amorphous In-Ga-Zn oxide (In:Ga:Zn = 2:1:1), In atom (bonded to 6 O; 3.80 Å from the defect) at interstitial H (charge +1; as a hydroxyl; nearest metals Zn at 2.5 Å, In at 2.7 Å, In at 2.8 Å, In at 3.2 Å and In at 3.2 Å) by r2SCAN (remark: such values missed their lab check, which had only other elements; a learned potential made the glass) → C_Q(¹¹⁵In) -240 MHz, electric field gradient asymmetry parameter 0.41
melt-quenched amorphous InGaZnO4 (quench rate 3 K/ps), In atom (bonded to 5 O at 2.02 to 2.21 Å), defect-free, quenched sample 4 by HSE06 on r2SCAN geometries (remark: such values missed their lab check, which had only other elements; a learned potential made the glass) → C_Q(¹¹⁵In) -281 MHz
amorphous In-Ga-Zn oxide (In:Ga:Zn = 3:1:1), In atom (bonded to 6 O; 3.72 Å from the defect) at an O vacancy holding one H (charge +1; as H on metal; the missing O was bonded to 3 In; nearest metals In at 2.1 Å, In at 2.1 Å, In at 2.1 Å, Ga at 3.5 Å and In at 3.8 Å) by r2SCAN (remark: such values missed their lab check, which had only other elements; a learned potential made the glass) → C_Q(¹¹⁵In) 215 MHz, electric field gradient asymmetry parameter 0.70
amorphous multicomponent oxide with In, Ga and Zn cations in a mole ratio of 4:1:1, In atom (bonded to 5 O; 3.32 Å from the defect) at interstitial H (charge +1; as a hydroxyl; nearest metals In at 2.7 Å, Ga at 2.7 Å, In at 2.7 Å, In at 2.8 Å and In at 2.9 Å) by HSE06 on r2SCAN geometries (remark: such values missed their lab check, which had only other elements; a learned potential made the glass) → C_Q(¹¹⁵In) -349 MHz
amorphous multicomponent oxide with In, Ga and Zn cations in a mole ratio of 5:1:3, In atom (bonded to 6 O at 2.13 to 2.27 Å) (the lower in coupling of 2 such), defect-free, quenched sample 2 by LAK on r2SCAN geometries (remark: such values missed their lab check, which had only other elements; a learned potential made the glass) → C_Q(¹¹⁵In) -152 MHz
amorphous In-Ga-Zn oxide (In:Ga:Zn = 4:2:3), In atom (bonded to 6 O; 3.85 Å from the defect) at interstitial H (charge -1; as a hydroxyl; nearest metals Zn at 2.4 Å, In at 2.6 Å, In at 2.6 Å, In at 3.0 Å and In at 3.0 Å) by r2SCAN (remark: such values missed their lab check, which had only other elements; a learned potential made the glass; it may ionize in a larger cell; metals trap two of the electrons, and in HSE06 such forms are almost never as stable as charge +1; includes a lasting rearrangement of the glass) → C_Q(¹¹⁵In) -226 MHz, electric field gradient asymmetry parameter 0.65
amorphous multicomponent oxide with In, Ga and Zn cations in a mole ratio of 3:1:2, In atom (bonded to 5 O and 1 H; to 6 O without the defect; 1.90 Å from the defect) at interstitial H (charge -1; as H on metal; nearest metals Ga at 1.7 Å, In at 1.9 Å, Zn at 2.2 Å, Ga at 3.0 Å and In at 3.4 Å) by r2SCAN (remark: such values missed their lab check, which had only other elements; a learned potential made the glass; the structure isn't a minimum in HSE06; usually not the lowest form at this charge) → C_Q(¹¹⁵In) 156 MHz, electric field gradient asymmetry parameter 0.74
amorphous multicomponent oxide with In, Ga and Zn cations in a mole ratio of 1:1:4, In atom (bonded to 6 O at 2.16 to 2.36 Å), defect-free, quenched sample 4 by r2SCAN (remark: such values missed their lab check, which had only other elements; a learned potential made the glass) → C_Q(¹¹⁵In) 184 MHz, electric field gradient asymmetry parameter 0.16
amorphous In-Zn oxide (In:Zn = 2:1), In atom (bonded to 5 O at 2.10 to 2.28 Å), defect-free, quenched sample 1 by LAK on r2SCAN geometries (remark: such values missed their lab check, which had only other elements; a learned potential made the glass) → C_Q(¹¹⁵In) 287 MHz
amorphous multicomponent oxide with In, Ga and Zn cations in a mole ratio of 1:1:2, In atom (bonded to 6 O; 2.71 Å from the defect) at interstitial H (charge +1; as a hydroxyl; nearest metals Zn at 2.2 Å, Zn at 2.4 Å, Zn at 2.5 Å, Ga at 2.5 Å and In at 2.7 Å) by LAK on r2SCAN geometries (remark: such values missed their lab check, which had only other elements; a learned potential made the glass) → C_Q(¹¹⁵In) 202 MHz
amorphous InGaO_x (In/Ga = 1/2), In atom (bonded to 5 O; 1.91 Å from the defect) at an O vacancy (charge +2; the missing O was bonded to 1 In and 2 Ga; nearest metals In at 1.9 Å, Ga at 2.0 Å, Ga at 2.1 Å, In at 3.3 Å and In at 3.4 Å) by HSE06 on r2SCAN geometries (remark: such values missed their lab check, which had only other elements; a learned potential made the glass; includes a lasting rearrangement of the glass; the sign means little, as η is near 1) → C_Q(¹¹⁵In) -325 MHz
amorphous InGaO_x (In/Ga = 3/1), In atom (bonded to 6 O at 2.07 to 2.65 Å), defect-free, quenched sample 1 by r2SCAN with semicore states (remark: such values missed their lab check, which had only other elements; a learned potential made the glass) → C_Q(¹¹⁵In) -240 MHz
In2O3 in the amorphous phase, In atom (bonded to 6 O; to 5 O without the defect; 3.74 Å from the defect) at interstitial H (charge +1; as a hydroxyl; nearest metals In at 2.5 Å, In at 2.6 Å, In at 2.7 Å, In at 2.7 Å and In at 2.7 Å) by r2SCAN (remark: such values missed their lab check, which had only other elements; a learned potential made the glass) → C_Q(¹¹⁵In) -166 MHz, electric field gradient asymmetry parameter 0.88
amorphous multicomponent oxide with In, Ga and Zn cations in a mole ratio of 2:1:2, In atom (bonded to 6 O at 2.08 to 2.49 Å), defect-free, quenched sample 2 by r2SCAN with semicore states (remark: such values missed their lab check, which had only other elements; a learned potential made the glass) → C_Q(¹¹⁵In) 282 MHz
amorphous multicomponent oxide with In, Ga and Zn cations in a mole ratio of 10:1:1, In atom (bonded to 5 O at 2.07 to 2.29 Å), defect-free, quenched sample 4 by r2SCAN with semicore states (remark: such values missed their lab check, which had only other elements; a learned potential made the glass) → C_Q(¹¹⁵In) -285 MHz